DFT results

DD-r2SCANH run on Na2TaBiO6 (space group R3), +1.6% biaxial strain in the (0001) plane finished: theoretical min. direct gap = 3.376 eV
LDA+U run on AuCuGa2O4 (space group P-6m2) (remark: doubtful: the gap is so narrow that the bands may be inverted) finished: CBM effective mass = 0.42 m0
vdW-DF-cx run on H2Cd2O3 (space group P-3m1) finished: minimum optical phonon frequency ω_min at the Γ point (imaginary modes negative) = 81.11 1/cm
HISS run on VZnAl2 (space group I-4m2) finished: V/N = 14 Å^3/atom
GFN1-xTB (tight binding) run on Bi2Te2Se (space group C2/m) finished: V/N = 28 Å^3/atom
PBE0 run on Mg2ZnO3 (space group I4/mmm) finished: theoretical min. direct gap = 5.903 eV
hybrid DFT (HSE06) run on Sc2InAlN4 (space group P4mm), +0.75% biaxial strain in the (001) plane finished: V/N = 11 Å^3/atom
PBEsol+DMFT run on MoAl (space group P4/nmm) finished: theoretical bandgap energy = 0.0 eV
HISS run on Ba2Pd2SiGe5 (space group Amm2), +2.4% shear strain between [010] and [100] finished: theoretical bandgap energy = 0.0 eV
PBEsol+D3 run on InAlSb2 (space group R3m), -1.5% biaxial strain in the (0001) plane finished: theoretical min. direct gap = 0.367 eV
rVV10 run on NbMoSeTe3 (space group P3m1), -3% biaxial strain in the (0001) plane finished: V/N = 25 Å^3/atom
optB88-vdW run on KPF6 (space group R-3) finished: E_f = -2.9 eV/atom; vs experiment: KPF6 (phase not stated): formation enthalpy -2337 kJ/mol, or -3.028 eV/atom